Simulation summary

With r2SCAN+rVV10, we obtain for a parallel bilayer of MoSi2N4 in AbBcBbA AbBcBbA stacking (biaxially strained by -4%, stacking written from the bottom layer up, anion sites capitalized) (remark: not checked against measurements) a ΔE relative to AbBcBbA BcCaCcB stacking of 50.63 meV per unit cell and a van der Waals gap (distance between facing atomic planes) of 3.392 Å.